Computed values

Crystal  Space group  System  Functional  Remark  Effective mass of electrons [m_e]
tetragonal strontium tin oxide  -  -  HSE06 with spin-orbit coupling where it matters, over all directions  -  0.30
3R-copper(I) gallium oxide  -  -  HSE06 with spin-orbit coupling where it matters, over all directions  -  0.48
yavapaiite-type BaGe(PO₄)₂  -  -  r2SCAN  -  0.65
CaTb₂S₄  I4̄2d, no. 122  -  r2SCAN, without spin-orbit coupling, over all directions  -  0.65
Ag₂InAlSe₄  I4̄, no. 82  -  HSE06 with spin-orbit coupling where it matters, over all directions  -  0.15
molybdenum oxide trifluoride  P2₁/c, no. 14  carriers: electrons  HSE06 with spin-orbit coupling where it matters, over all directions  without spin-orbit coupling  8.46
SrBi₂O₆  P3̄1m, no. 162  -  r2SCAN, without spin-orbit coupling, over all directions  -  0.44
Ag2BeSiS4  I-4  -  HSE06 with spin-orbit coupling where it matters, over all directions  -  0.27